Computed values

When Br1 P1 Zn2 in I-42d (under uniaxial strain of -1.5% in the [001] direction) is calculated with r2SCAN+D3(BJ)-ATM, the strain energy E_s is 0.721 meV/atom and the σ_uniaxial (tensile > 0) is -0.653 GPa.
When Au1 Pt5 in P4/mmm is calculated with DFT-r2SCAN, the cell volume per atom is 15.6 Å³ per atom.
We ran DFT-PBEsol on Ge1 Ta1 V1 in Imma and found that its N(E) within ~0.2 eV of E_F is 0.719 states/eV per atom, its Voigt–Reuss–Hill shear modulus is 91.42 GPa, its Young's modulus (Voigt–Reuss–Hill average) is 238.7 GPa, its Poisson's ratio (Hill) is 0.306, its polycrystalline longitudinal sound velocity is 5.343 km/s and its v_t (polycrystal) is 2.827 km/s.
We ran DFT-HSE06 on Cd2 Sc1 in P6/mmm and found that its N(E) within ~0.2 eV of E_F is 0.601 states/eV per atom and its mean carrier speed at the Fermi energy is 5.894 10⁵ m/s.
We ran RPA@PBEsol on Ni1 V1 in Pm-3m (remark: doubtful: it includes the strain energy of another functional's geometry) and found that its formation energy per atom is 0.00 eV/atom.
When Ba1 Mn2 Sb2 in I4/mmm is calculated with DFT-r2SCAN (remark: not the ground state; doubtful: it relaxed to a cell whose proportions differ from the given one's by over 8%; without LO-TO splitting), the ω_max(Γ) is 181 cm^-1.
When TiCoIrSn in I-4m2 is calculated with DFT-HSE06, the cell volume per atom is 14.7 Å³ per atom.
When Ca1 La1 Mg2 in Fm-3m is calculated with OFR2, the cell volume per atom is 30.4 Å³ per atom.